hydroxylated monoclinic ZrO2(-111) with 4.5×10¹⁴ cm⁻² bridging OH groups, reaction OH* + EtSH → SEt* + H2O (surface group's replacement), lateral cell area of 1.33 nm² by r2SCAN+rVV10 (remark: the product isn't quite the equation's) => bond distance of the new Zr-S bond in the product state 2.67 Å